MgF2(110), ligand transfer F* + AlCl(CH3)2 → Cl* + AlF(CH3)2, which hands Cl to a top Mg atom (originally bonded to 5 F), 1.58 nm² cell
functional: rev-vdW-DF2//r2SCAN+rVV10
remark: r2SCAN+rVV10 missed its lab check on barriers; no saddle was found; the ligand ends on another atom
activation barrier (from the adsorbed state): 1.86 eV

SiMe3(NMe2) adsorbed on Cu(100), with half a layer of Cl in fourfold hollows (c(2×2)), undissociated, 0.99 molecules/nm²
functional: vdW-DF2
remark: not checked against measurements
adsorption energy (negative if bound): -0.65 eV

an O vacancy in amorphous In-Ga oxide (In:Ga = 2:1)
functional: HSE06 (relaxed in HSE06)
remark: a learned potential made the glass; not checked against measurements; the RPA puts such levels lower in energy; some of its traps are shallow in r2SCAN, and may ionise in a larger cell; leaves out sites that trap nothing; at some sites another trap is over 1 eV lower
standard deviation over sites of the transition level (+2/0): 0.36 eV

diamond cubic Si in Fd-3m, Au on Si's site next to Sb on Si's site, charge -1, spin 1/2, about Cs symmetry, nucleus: Si with 3 Si at 2.32 to 2.33 Å and 1 Au at 2.35 Å, 2.35 Å from the atom with the most spin
functional: HSE06
net spin on the atom (in its Voronoi cell): 0.012 electrons
net s spin on the atom (in its PAW sphere): -0.002 electrons
net p spin on the atom (in its PAW sphere): -0.003 electrons
net d spin on the atom (in its PAW sphere): 0.005 electrons

amorphous Ga2O3 (a-Ga2O3), O atom (bonded to 3 Ga; 1.69 Å from the defect) at interstitial H (charge -1; as a hydroxyl; nearest metals Ga at 2.4 Å, Ga at 2.5 Å, Ga at 2.7 Å, Ga at 2.7 Å and Ga at 2.8 Å)
functional: HSE06 on r2SCAN geometries
remark: such values missed their lab check; a learned potential made the glass; metals trap two of the electrons
quadrupole coupling C_Q of ¹⁷O: 3.99 MHz

SiF2(OH)(CH3) + NH2OH reaction yielding CH4 + SiF2(OH)(ONH2) in water, in pure water, 1 M undissociated molecules, continuum solvation only
functional: PBE0-D3(BJ)/SMD//B3LYP-D4
remark: checked against only a few measurements
Gibbs energy of reaction at 25 °C: -62.2 kJ/mol

gallium arsenide (GaAs), vacant As site paired with Ga on the As site (Va_{As}–Ga_{As}), total magnetic moment 0 μB for q = +1 and 1 μB for q = 0, metastable configuration at q = 0
functional: HISS
remark: this method missed its lab check
transition level above valence band (+1/0): 0.71 eV
transition level below conduction band (+1/0): 1.01 eV

H-terminated Ge(100)-(2×1) (one H per dimer atom), C atom (in C6H18N3Sn; bonded to 3 H and N; one of 6 alike) of the adsorbed product of the step Ge-H* + Sn(NMe2)4 → Ge-Sn(NMe2)3* + HNMe2, surface coverage 0.78 nm⁻²
functional: HSE06 ΔSCF on r2SCAN+rVV10 geometries
remark: its lab check passed, but had no case like this; the product may have lower forms
core-level C 1s binding energy (from the vacuum level of the adsorbate-free surface, calibrated to one measured line): 289.78 eV